Q: What does HSE06-D3(BJ)//r2SCAN+rVV10 give for ScF₃(100) at its fivefold site (surface unit cell of 1.62 nm²)?
A: The energy of the slab's highest occupied electronic state, with the vacuum level at zero is -11.18 eV and the LUMO energy of the slab with respect to the vacuum level is -3.52 eV.

Task: estimate the r2SCAN+rVV10 result for the reaction GaCH3(g) → GaCH3* (adsorption of a growth species) on clean Si(001)-2×1, with its top layer of As (2.36 nm² surface cell) (remark: a bond of the slab itself opens; its k-points omit Γ, so the gap may be too wide).
Answer: highest occupied level of the slab (before adsorption, relative to vacuum) -5.88 eV, lowest unoccupied level of the slab (before adsorption, relative to vacuum) -4.06 eV, highest occupied level of the slab (with the molecule adsorbed, relative to vacuum) -5.70 eV and lowest unoccupied level of the slab (with the molecule adsorbed, relative to vacuum) -3.91 eV

Task: estimate the r2SCAN+rVV10 result for the etch step (*O)SiF3 + NH3(g) → *OH + SiF3(NH2)(g) (NH3 breaking the last Si-O back bond; once the site has reacted with 1 HF) on SiO₂(0001) (α-quartz, 9.7 geminal SiOH/nm²) (1.44 nm² supercell).
Answer: pre-reaction highest occupied energy level of the slab with respect to vacuum -8.18 eV, lowest unoccupied level of the slab relative to the vacuum level before reaction -1.92 eV, highest occupied eigenvalue of the reacted slab, referenced to the vacuum level, with no gas-phase products present -8.01 eV and E_LUMO − E_vac of the slab (after the step, any gaseous product desorbed) -1.91 eV

Q: What does r2SCAN+rVV10 give for the reaction H2(g) → H* + H* (dissociative adsorption; H goes to the Al rest atom and H to the Al adatom) at an adatom and the nearest rest atom (bare Al and bare Al) on 2×2 Al-adatom reconstruction of clean AlN(0001) (1.00 nm² surface cell) (remark: its k-points omit Γ, so the gap may be too wide)?
A: The vacuum-aligned highest occupied eigenvalue of the initial slab is -4.51 eV and the slab LUMO energy relative to vacuum before the reaction step is -3.00 eV.

Q: What does r2SCAN+rVV10 give for the etch step (*Si)(*SiH)2Si(OH) + HF(g) → (*Si)(*SiH)SiF(OH) + *SiH2 (HF breaking the Si-Si chain bond) on H-Si(110) surface with each top Si atom singly terminated (1.25 nm² supercell) (remark: its k-points omit Γ, so the gap may be too wide)?
A: The pre-reaction highest occupied energy level of the slab with respect to vacuum is -5.38 eV and the lowest unoccupied level of the slab relative to the vacuum level before reaction is -3.31 eV.

Q: What does r2SCAN+rVV10 give for initially unpassivated, dimerized diamond (100) in the symmetric (2×1) structure, after adsorbing 19.8 fluorine atoms per nm² (surface unit cell of 1.01 nm²) (remark: a rebuilt layer, which a real surface needn't reach; r2SCAN+rVV10's magnetism here may be an artefact; this coverage is unstable against its neighbours, or a lower structure was missed; this method missed its lab check on level shifts)?
A: The energy of the slab's highest occupied electronic state, with the vacuum level at zero is -7.72 eV and the LUMO energy of the slab with respect to the vacuum level is -5.14 eV.

Task: estimate the r2SCAN+rVV10 result for hydroxylated α-Al2O3(0001), with 15.3 bridging OH per nm², after replacing 10.2 OH per nm² by Cl (1.37 nm² cell) (remark: a rebuilt layer, which a real surface needn't reach).
Answer: energy of the slab's highest occupied electronic state, with the vacuum level at zero -8.06 eV and LUMO energy of the slab with respect to the vacuum level -3.23 eV

Q: What does HSE06//r2SCAN+rVV10 give for initially bare wurtzite ZnO(10-10), after replacing 0.7 O per nm² by 2 Br each (1.34 nm² cell)?
A: The energy of the slab's highest occupied electronic state, with the vacuum level at zero is -7.02 eV and the LUMO energy of the slab with respect to the vacuum level is -4.45 eV.

Q: What does r2SCAN+rVV10 give for Si0.5Ge0.5(100), with OH on each dimer's Si and H on its Ge, on alternate sides of the row (1.22 nm² cell) (remark: one random arrangement of the alloy)?
A: The top of the occupied states of the slab on the absolute (vacuum) energy scale is -4.72 eV and the lowest unoccupied level of the slab relative to vacuum is -3.24 eV.

Q: What does r2SCAN+rVV10 give for a neutral Sn atom on Si's site in clean Si(001)-2×1, with its top layer of P (2.36 nm² surface cell) (remark: its k-points omit Γ, so the gap may be too wide)?
A: The highest occupied level of the slab (with Sn in the sixth atomic layer, relative to vacuum) is -5.83 eV, the lowest unoccupied level of the slab (with Sn in the sixth atomic layer, relative to vacuum) is -4.65 eV, the highest occupied level of the slab (with Sn in the ninth atomic layer, relative to vacuum) is -5.83 eV and the lowest unoccupied level of the slab (with Sn in the ninth atomic layer, relative to vacuum) is -4.65 eV.

Q: What does r2SCAN+rVV10 give for F-substituted m-HfO₂(1̄11), initially bare, with 10.7 O per nm² removed and 2 F added for each (surface unit cell of 1.31 nm²) (remark: a rebuilt layer, which a real surface needn't reach)?
A: The energy of the slab's highest occupied electronic state, with the vacuum level at zero is -8.88 eV and the LUMO energy of the slab with respect to the vacuum level is -4.42 eV.

Q: What does r2SCAN+rVV10 give for the etch step ClF3(g) → ClF2 (near the surface, with no covalent bond to it) + F (on 1 S), where the ClF2 is held as an anion (ClF3 breaking its Cl-F bond) on monolayer WS2 (1.39 nm² supercell) (remark: its k-points omit Γ, so the gap may be too wide)?
A: The pre-reaction highest occupied energy level of the slab with respect to vacuum is -6.01 eV and the lowest unoccupied level of the slab relative to the vacuum level before reaction is -3.90 eV.

Q: What does r2SCAN+rVV10 give for the etch step (*C)3SiH + F2(g) → (*C)2SiHF + *CF (F2 breaking the Si-C back bond) on H-covered 4H-SiC(0001) with one adatom bound to each topmost Si (0.98 nm² supercell) (remark: on the hexagonally stacked one of this polytype's two terraces)?
A: The pre-reaction highest occupied energy level of the slab with respect to vacuum is -6.14 eV and the lowest unoccupied level of the slab relative to the vacuum level before reaction is -3.29 eV.

Task: estimate the r2SCAN+rVV10 result for the etch step HF(g) → F (on 1 In) + H (on 1 O) (HF splitting its H-F bond, starting over In and O) on hydroxylated bixbyite In2O3(111), with 3.4 bridging OH per nm² (1.78 nm² supercell).
Answer: pre-reaction highest occupied energy level of the slab with respect to vacuum -5.78 eV, lowest unoccupied level of the slab relative to the vacuum level before reaction -4.04 eV and dipole change Δμ per cell along the outward surface normal (adsorbed-product state minus starting surface) -0.32 e Å

Q: What does r2SCAN+rVV10 give for the etch step (*N)3Si(NH2) + HF(g) + H2O(g) → (*N)2SiF(NH2) + *NH + H2O(g) (HF breaking the Si-N back bond, with H2O as the proton's relay) on Si₃N₄ (amorphous, surface NH₂: 4.3 nm⁻², surface NH: 4.3 nm⁻²) (Si site with initial Si-N bond lengths of 1.73, 1.73, 1.79 and 1.79 Å, cleavage of the 1.79 Å bond, 1.16 nm² surface cell) (remark: one patch of a glass that a learned potential made; one site of one small amorphous model; the surface is metastable, as it has a lower form)?
A: The pre-reaction highest occupied energy level of the slab with respect to vacuum is -4.52 eV and the lowest unoccupied level of the slab relative to the vacuum level before reaction is -0.78 eV.

Task: estimate the r2SCAN+rVV10 result for the etch step (*Ge)(*GeH)2GeH + HF(g) + HF(g) → (*Ge)(*GeH)2GeF + HF(g) + H2(g) (HF replacing H, with a second HF as the proton's relay) on H-Ge(110) surface with each top Ge atom singly terminated (1.36 nm² supercell) (remark: its k-points omit Γ, so the gap may be too wide).
Answer: pre-reaction highest occupied energy level of the slab with respect to vacuum -4.97 eV, lowest unoccupied level of the slab relative to the vacuum level before reaction -2.84 eV and highest occupied eigenvalue of the reacted slab, referenced to the vacuum level, with no gas-phase products present -5.18 eV

Task: estimate the r2SCAN+rVV10 result for Cl-substituted m-ZrO₂(1̄11), initially bare, with 1.5 O per nm² removed and 2 Cl added for each (surface unit cell of 1.33 nm²).
Answer: energy of the slab's highest occupied electronic state, with the vacuum level at zero -7.39 eV and LUMO energy of the slab with respect to the vacuum level -3.43 eV

Q: What does r2SCAN+rVV10 give for an inhibitor layer of butanethiol (bound by BuSH + NH2* → C4H9S* + NH3) on amorphous Si2N2O with 1.7 NH2, 3.4 OH and 3.4 NH per nm² (1.18 nm² cell, 0.8 molecules per nm²) (remark: one patch of a glass that a learned potential made; the slab has a lower form; this layer may not form)?
A: The top of the occupied states of the slab on the absolute (vacuum) energy scale is -5.73 eV and the lowest unoccupied level of the slab relative to vacuum is -1.22 eV.

Q: What does r2SCAN+rVV10 give for hydroxylated anatase TiO2(001), with 4.7 terminal OH per nm², after replacing 0.8 OH per nm² by F (1.28 nm² cell)?
A: The energy of the slab's highest occupied electronic state, with the vacuum level at zero is -8.31 eV and the LUMO energy of the slab with respect to the vacuum level is -5.46 eV.

Task: estimate the HSE06-D3(BJ)//r2SCAN+rVV10 result for GaF3(01-12) at its fivefold site (2.01 nm² cell).
Answer: energy of the slab's highest occupied electronic state, with the vacuum level at zero -11.43 eV and LUMO energy of the slab with respect to the vacuum level -5.40 eV

Task: estimate the r2SCAN+rVV10 result for an inhibitor layer of butylphosphonic acid (bound by BuPO3H2 + OH* → PC4H10O3* + H2O) on amorphous Ta₂O₅ with 4.7×10¹⁴ OH/cm² (surface cell area 1.27 nm², 0.8 molecules nm⁻²) (remark: one patch of a glass that a learned potential made; sensitive to the site; the slab has a lower form).
Answer: top of the occupied states of the slab on the absolute (vacuum) energy scale -6.73 eV and lowest unoccupied level of the slab relative to vacuum -2.95 eV

Q: What does HSE06-D3(BJ)//r2SCAN+rVV10 give for bare rutile GeO2(110) (1.43 nm² cell) (remark: sensitive to the slab's thickness)?
A: The energy of the slab's highest occupied electronic state, with the vacuum level at zero is -9.14 eV and the LUMO energy of the slab with respect to the vacuum level is -5.64 eV.

Task: estimate the r2SCAN+rVV10 result for a full inhibitor layer of butanethiol (bound by BuSH + OH* → C4H9S* + H2O) on hydroxylated (0001) face of hexagonal La₂O₃ at an areal OH density of 10.0 nm⁻² (surface cell area 1.20 nm², 5.8 molecules nm⁻²) (remark: the slab has a lower form).
Answer: top of the occupied states of the slab on the absolute (vacuum) energy scale -4.86 eV and lowest unoccupied level of the slab relative to vacuum -1.49 eV